First-principles data

When the acid dissociation [RuF(OH)(H₂O)₄]²⁺ ⇌ [RuF(OH)₂(H₂O)₃]⁺ + H⁺ in water is calculated with PBE0-D3(BJ)/SMD//B3LYP-D4 with no outer waters and a literature proton hydration energy (remark: the same calculation in ωB97M-V/SMD missed its lab check; the method's mean absolute error on like measurements is 4.1 log units), the pKa at 25 °C is -7.4.
We ran r2SCAN meta-GGA on a Zn atom (neighbours O at 1.89, 1.94 and 1.98 Å; H at 1.67 Å; nearest metal Zn at 2.99 Å; 1.67 Å from the defect) at an O vacancy holding one H (charge -1; as H on metal; the missing O was bonded to 3 In and 1 Zn; nearest metals Zn at 1.8 Å, In at 2.2 Å, In at 2.7 Å, In at 2.8 Å and In at 3.4 Å) in amorphous 2:1:1 indium-gallium-zinc oxide (remark: not checked against measurements; a learned potential made the glass; it may ionize in a larger cell; metals trap two of the electrons, and in HSE06 such forms are almost never as stable as charge +1; without the cell's charged background, about 0.2 eV higher per unit of positive charge; with the core hole its sign may differ) and found that its initial-state Zn 1s binding-energy shift (relative to its element's mean in the defect-free film) is 0.80 eV and its initial-state Zn 1s binding-energy shift (relative to the same atom without the defect) is 1.00 eV.
When the Σ5 (210)[001] symmetrical tilt grain boundary of CsCl-type RuAl with interstitial boron (2.51 at/nm² of solute) is calculated with LAK + Landauer transport (remark: the same calculation in r2SCAN missed its lab check on pure metals' clean boundaries; the solute changed the boundary's structure; may not be converged), the specific resistance added to the clean boundary's is -0.19 fΩ m², the specific resistance is 1.76 fΩ m², the mean electron reflection probability is 70.0 % and the Landauer conductance per area is 0.3985 ×10¹⁵ S/m².
We ran ωB97X-D3(BJ) on gaseous HfF (name: hafnium monofluoride) and found that its Hf-F distance is 1.874 Å.
We ran HSE06 on r2SCAN geometries on a Ga atom (bonded to 4 O; 3.23 Å from the defect) at interstitial H (charge +1; as a hydroxyl; nearest metals Zn at 2.4 Å, In at 2.6 Å, In at 2.9 Å, In at 3.1 Å and Ga at 3.2 Å) in low-density a-InGaZnO₄ (ρ = 5.24 g/cm³) (remark: such values missed their lab check; a learned potential made the glass) and found that its quadrupole coupling C_Q of ⁷¹Ga is 13.7 MHz.
When wurtzite AlN doped with Sc (33.3% of all cation sites), with the dopants restricted to alternating c-planes (unstressed, Al₃₂Sc₁₆N₄₈ simulation cell, polarization switching of 48 f.u. along the lowest unconstrained path identified) is calculated with DFT (PBEsol) (remark: not checked against measurements), the switching barrier is 70.1 meV per formula unit.
We ran LC-ωPBE-D3(BJ)/SMD//B3LYP-D4 with no outer waters on [Al(H₂O)₆]³⁺(aq) + C₂O₄²⁻(aq) ⇌ [Al(C₂O₄)(H₂O)₄]⁺(aq) + 2 H₂O (ligand, in any protonation state: oxalate) (remark: the same calculation in ωB97M-V/SMD missed its lab check; the method's mean absolute error on like measurements is 8.8 log units) and found that its log10 of the binding constant at 25 °C is 24.0.
We ran harmonic transition-state theory on r2SCAN+rVV10//rev-vdW-DF2 on the bond scission of adsorbed MoO(C₂H₅)Cl₃ that gives MoO(C₂H₄)Cl₃* and H* on molybdenum (110) (remark: the same calculation in rev-vdW-DF2 missed its lab check on barriers; only an estimate, as no saddle converged) and found that its log10 of the forward rate constant in s⁻¹ (200 °C) is 13.0, its log10 of the forward rate constant in s⁻¹ (300 °C) is 13.1, its log10 of the forward rate constant in s⁻¹ (400 °C) is 13.1 and its log10 of the backward rate constant in s⁻¹ (300 °C, per site at unit coverages) is 3.6.
When Yb-substituted polar orthorhombic ZrO₂ with Yb on 18.8% of cation sites and 4.69% of the O sites vacant to compensate it (0 GPa, Zr₂₆Yb₆O₆₁ quasirandom supercell, single configuration, single domain, 1-axis on the long axis, 3-axis on the polarization vector as defined from cubic fluorite) is calculated with HSE06 hybrid DFT (remark: not checked against measurements; the polar phase is strongly distorted; functionals disagree widely), the piezoelectric constant d33 is 1.7 pm/V and the piezoelectric constant d33,f of a clamped film (along c) is 0.84 pm/V.
We ran transition-state theory on rev-vdW-DF2//r2SCAN+rVV10 (no better than guessing on published processes) on the initial uptake of dicarbonyl(methylcyclopentadienyl)(nitrosyl)molybdenum after the inhibitor acetic acid (100 Pa; a layer with a one-molecule gap in each cell wherever it stays) on bare TiN(100) versus amorphous Al2O3 with 7.2 OH per nm² (precursor at 10 Pa) (remark: this method missed its lab check on sticking probabilities; first steps on ideal surfaces, not a film's selectivity; one patch of a glass that a learned potential made; the slab has a lower form; this approach missed its lab check on selectivity; uptake on Al2O3 is rough; uptake on TiN(100) may be too low) and found that its log10 of the uptake rate on TiN(100) over that on Al2O3 (150 °C) is 15.5, its log10 of the uptake rate on TiN(100) over that on Al2O3 (250 °C) is 12.0 and its log10 of the uptake rate on TiN(100) over that on Al2O3 (350 °C) is 9.5.
When the aqueous conversion of [Zr(C3H3O4)(OH)(H2O)5]²⁺ (dodecahedral, singlet, ligand bound by 2 carboxyl O, protonated at carboxyl O) to [Zr(C3H3O4)(OH)(H2O)4]²⁺ (pentagonal bipyramidal, singlet, ligand bound by 2 carboxyl O, protonated at carboxyl O) (balanced by liquid water; ligand, in any protonation state: malonate) is calculated with ωB97M-V/SMD//B3LYP-D4 with no outer waters (remark: not checked against measurements), the standard Gibbs energy change at 25 °C is -4.4 kJ/mol.
When butanal adsorbed on amorphous Al₂O₃ with 7.2 OH/nm² (1.11 nm² supercell) is calculated with rev-vdW-DF2//r2SCAN+rVV10 (remark: not checked against measurements; includes a surface proton's move; one patch of a glass that a learned potential made; the slab has a lower form), the molecular adsorption energy (negative if bound) is -1.04 eV.
When bis(ethylcyclopentadienyl)ruthenium adsorbed on a full inhibitor layer of isopropanol (bound by iPrOH → C3H7O* + ½ H2; 5.0 per nm²) on clean TiN(100) (1.78 nm² supercell) is calculated with transition-state theory on optB88-vdW//r2SCAN+rVV10 (remark: not checked against measurements; its electronic state is in doubt; with estimated vibrations), the log10 of the rate constant of molecular desorption in s⁻¹ (150 °C) is 10.3, the log10 of the rate constant of molecular desorption in s⁻¹ (250 °C) is 11.8 and the log10 of the rate constant of molecular desorption in s⁻¹ (350 °C) is 12.8.
When atomic F adsorbed on bare anatase TiO2(101) (coverage 0.86 per nm²) is calculated with HSE06-D3//r2SCAN+rVV10 (remark: not checked against measurements), the adsorption energy (negative if bound) is -1.54 eV and the adsorption energy (against half a free F2 molecule) is -0.76 eV.
We ran r2SCAN+rVV10 on a substrate-free Hf₀.₅Zr₀.₅O₂ film with a thickness of 8 cation layers, cut parallel to the (101) plane of the polar Pca21 crystal (Ps along c, interleaved Hf and Zr atomic layers, each surface carrying 2 H₂O and the positive one donating 1 H⁺ to the negative one, counts per 37 Å² cell) (remark: not checked against measurements) and found that its mean bond length of OH bound to 3 cations (at the polarization's positive face) is 2.32 Å and its mean Bader charge of OH bound to 3 cations (at the polarization's positive face) is -0.71 e.
When an O atom (bonded to 1 In and 3 Zn; 2.60 Å from the defect) at an O vacancy holding one H (charge +1; as H on metal; the missing O was bonded to 1 In and 3 Zn; nearest metals Zn at 1.8 Å, In at 2.1 Å, Zn at 2.4 Å, Zn at 2.4 Å and In at 3.6 Å) in amorphous 5:1:6 indium-gallium-zinc oxide is calculated with r2SCAN meta-GGA (remark: such values missed their lab check; a learned potential made the glass), the quadrupole coupling C_Q of ¹⁷O is 3.89 MHz and the field-gradient asymmetry η is 0.53.